DFT results

Q: What does LAK on r2SCAN geometries give for an In atom (bonded to 5 O; 2.64 Å from the defect) at interstitial H (charge +1; as a hydroxyl; nearest metals In at 2.6 Å, Zn at 2.7 Å, Zn at 2.7 Å, Zn at 2.7 Å and Ga at 3.3 Å) in amorphous InGaZnO₄ with a low mass density of 5.24 g cm⁻³ (remark: such values missed their lab check, which had only other elements; a learned potential made the glass)?
A: The ¹¹⁵In NQCC (C_Q) is 209 MHz.